First-principles data

Cl-covered Si(001)-2×1, reaction SiCl2(g) + Cl* → SiCl3* (insertion in a surface bond) at a surface Si atom, cell cross-section 2.36 nm² parallel to the surface / transition-state theory on r2SCAN+rVV10 (remark: not checked against measurements) / base-10 logarithm of the per-site rate (s⁻¹, per free site) of barrier crossing from the gas at 1 Torr and 400 °C 0.2 / base-10 logarithm of the per-site rate (s⁻¹, per free site) of barrier crossing from the gas at 1 Torr and 600 °C 0.5 / base-10 logarithm of the per-site rate (s⁻¹, per free site) of barrier crossing from the gas at 1 Torr and 800 °C 0.7 / base-10 logarithm of the per-site rate (s⁻¹, per free site) of barrier crossing from the gas at 1 Torr and 1000 °C 0.9 / common logarithm of the rate constant in s⁻¹ for the adsorbed reactant to cross the barrier at 400 °C 9.1 / common logarithm of the rate constant in s⁻¹ for the adsorbed reactant to cross the barrier at 600 °C 9.6
hydroxylated α-cristobalite SiO$_{2}$(101) (single silanols, 4.9 OH/nm²), reaction O-H* + TiBr4 → O-TiBr3* + HBr (first ligand exchange), calculated in a cell of 1.63 square nanometers / transition-state theory on rev-vdW-DF2//r2SCAN+rVV10 (remark: r2SCAN+rVV10 missed its lab check on barriers) / log10 reaction rate (s⁻¹ per free site, from the gas, 1 Torr, 100 °C) 0.1 / log10 reaction rate (s⁻¹ per free site, from the gas, 1 Torr, 200 °C) 0.0 / log10 reaction rate (s⁻¹ per free site, from the gas, 1 Torr, 300 °C) -0.1 / log10 reaction rate (s⁻¹ per free site, from the gas, 1 Torr, 400 °C) -0.1 / lg(k/s⁻¹) for passage over the barrier from the adsorbed state at 100 °C 5.5 / lg(k/s⁻¹) for passage over the barrier from the adsorbed state at 200 °C 6.9